{"formula": "monoclinic HfO2", "sg": "#14", "case": "niobium substituting for hafnium next to lutetium substituting for hafnium, charge 0", "xc": "DFT-r2SCAN", "remark": "such values missed their lab check", "initial-state O 1s core-level binding energy shift relative to the pristine crystal for an atom 2.9 Å from the defect center (higher value of 2 inequivalent site types at that distance) [eV]": 0.09, "ΔE_B(O 1s) w.r.t. perfect bulk (initial-state approx., 1 atom, 3.0 Å from defect center) [eV]": 0.31, "ΔE_B(O 1s) w.r.t. perfect bulk (initial-state approx., 1 atom, 3.3 Å from defect center) [eV]": -0.26, "ΔE_B(O 1s) w.r.t. perfect bulk (initial-state approx., 1 atom, 3.7 Å from defect center) [eV]": 0.23, "ΔE_B(O 1s) w.r.t. perfect bulk (initial-state approx., 1 atom, 3.8 Å from defect center) [eV]": -0.22, "ΔE_B(O 1s) w.r.t. perfect bulk (initial-state approx., 1 atom, 4.0 Å from defect center) [eV]": 0.33}